First-principles data

When monoclinic BaSrBi2OSe4 [P21/m, monoclinic] is calculated with r2SCAN meta-GGA, the theoretical direct band gap is 1.01 eV.